{"formula": "CoSn2", "sg": "I4/mcm", "case": "[110] axis strained by +3%, remaining dimensions unchanged", "xc": "r2SCAN meta-GGA", "mean nearest-neighbour (NN) spacing [Å]": 2.734, "smallest first-neighbour distance of cobalt [Å]": 2.713, "largest Co–ligand distance in the first coordination shell [Å]": 2.769}
{"formula": "La3Sc2P4As", "sg": "Immm", "xc": "DFT (PBEsol)", "D(E) averaged from about 0.4 eV below to about 0.4 eV above EF [states/eV per atom]": 0.198, "polycrystalline shear modulus in the Voigt-Reuss-Hill approximation [GPa]": 46.10, "Hill-averaged Young's modulus [GPa]": 115.9, "Γ-point frequency of the computational cell's topmost phonon branch [1/cm]": 308.1, "excess enthalpy over a mechanical mixture of Immm La5P4As and Immm Sc5P4As [meV per atom]": 117.1, "ν_VRH": 0.258}
{"formula": "BaSiF6", "sg": "R-3m", "case": "uniaxial strain ε = +1% along [0001]", "xc": "HISS", "min. optical phonon freq. at Γ (imag. as negative) [1/cm]": 31.53}
{"formula": "FrTl2NbSe4", "sg": "I-42m", "xc": "DFT (PBEsol)", "orientationally averaged electronic relative permittivity εr,∞": 6.657, "n_avg (long-wavelength limit, mean over directions)": 2.580, "Δn (ne − no)": -0.454}
{"formula": "In3GaSbAs3", "sg": "Amm2", "xc": "DFT (PBEsol)", "remark": "without LO-TO splitting", "highest-frequency Γ mode without LO–TO splitting [1/cm]": 231}
{"formula": "KB2BiO6", "sg": "R-3", "case": "lattice parameters set to KB2SbO6 values", "xc": "r2SCAN meta-GGA", "mean nearest-neighbour (NN) spacing [Å]": 1.564, "average nearest-neighbor distance at the 6-coordinate Bi site [Å]": 2.085}
{"formula": "AgCd2BO4", "sg": "I-42m", "xc": "PET-OMat-S (machine-learned potential)", "elastic stiffness constant C44 [GPa]": 39.09, "ν_VRH": 0.395, "longitudinal acoustic velocity (polycrystalline average) [km/s]": 4.827, "isotropic aggregate VS [km/s]": 2.011, "θD^el [K]": 288.4}
{"formula": "TaTiC", "sg": "Cm", "xc": "SCAN+rVV10", "E_form [eV atom⁻¹]": -0.6}
{"formula": "trigonal BaSi2", "sg": "P-3m1", "xc": "DFT (PBEsol)", "resistivity–mean free path product in the basal plane [10⁻¹⁶ Ω m²]": 18.26, "ρ × λ parallel to the c axis [10⁻¹⁶ Ω m²]": 23.75}
{"formula": "Ti2HfMoC4", "sg": "P2/m", "xc": "PET-MAD-S 1.6 (machine-learned potential)", "E_form [eV atom⁻¹]": -0.8}
{"formula": "half-Heusler ZrRuTe", "xc": "WC", "remark": "without LO-TO splitting", "highest-frequency Γ mode without LO–TO splitting [1/cm]": 214}
{"formula": "LuAsTe", "sg": "P4/nmm", "xc": "DFT (PBEsol)", "V/N [Å³/atom]": 23}
{"formula": "Sr2IrCd", "sg": "Cm", "case": "+1.5% biaxial strain in the (001) plane", "xc": "HSE06 hybrid DFT", "D(E) averaged from about 0.2 eV below to about 0.2 eV above EF [states/eV per atom]": 0.623, "mean Fermi velocity ⟨vF⟩ [10⁵ m/s]": 4.432, "energy relative to the unstrained structure [meV per atom]": 4.821, "avg. in-plane stress (+ = tension) [GPa]": 1.495}
{"formula": "TaNbMo2", "sg": "P4/mmm", "xc": "rSCAN", "E_form [eV atom⁻¹]": -0.2}
{"formula": "YLi4Ag", "sg": "F-43m", "xc": "PET-OMat-S (machine-learned potential)", "longitudinal acoustic velocity (polycrystalline average) [km/s]": 3.407, "isotropic aggregate VS [km/s]": 1.413, "θD^el [K]": 179.5}
{"formula": "Li2NbAsO6", "sg": "R-3", "xc": "r2SCAN meta-GGA", "min. optical phonon freq. at Γ (imag. as negative) [1/cm]": 76.16}
{"formula": "HfTaMo2", "sg": "P4/mmm", "xc": "r2SCAN meta-GGA", "lattice parameter a [Å]": 3.251, "lattice constant c [Å]": 6.583, "density ρ [g cm⁻³]": 13.16, "mean nearest-neighbour (NN) spacing [Å]": 2.804}
{"formula": "La2Se3", "sg": "C2/c", "xc": "r2SCAN meta-GGA", "min. optical phonon freq. at Γ (imag. as negative) [1/cm]": 55.81, "isotropic average of the lattice thermal conductivity tensor at room temperature [W/(m·K)]": 1.879, "orientation-averaged phonon thermal conductivity at room temperature for isotopically pure material [W/(m·K)]": 1.893}
{"formula": "K4SnPbSe2Te2", "sg": "Pm", "xc": "PBEsol+D3(BJ)", "remark": "doubtful: it includes the strain energy of another functional's geometry", "E_form [eV atom⁻¹]": -0.8}
{"formula": "MgCd2Hg2Te5", "sg": "R3m", "case": "(0001) in-plane biaxial strain of +2%, no out-of-plane cell relaxation", "xc": "MVS", "calculated electronic band gap [eV]": 1.5}
{"formula": "CaAg4P2", "sg": "Cmmm", "case": "biaxial ε∥ = +1.6%, (001) plane", "xc": "PET-MAD-S 1.6 (machine-learned potential)", "V/N [Å³/atom]": 19}
{"formula": "Sr2Se3", "sg": "I4_1md", "xc": "HSE06 hybrid DFT", "calculated electronic band gap [eV]": 1.3}
{"formula": "Sn2Zn2SeTe3", "sg": "R3m", "xc": "r2SCAN+rVV10+SOC", "calculated electronic band gap [eV]": 0.0}
{"formula": "BaNa2SnS2Se2", "sg": "C2", "xc": "r2SCAN meta-GGA", "calculated smallest valence-to-conduction band gap at the same k-point [eV]": 2.712}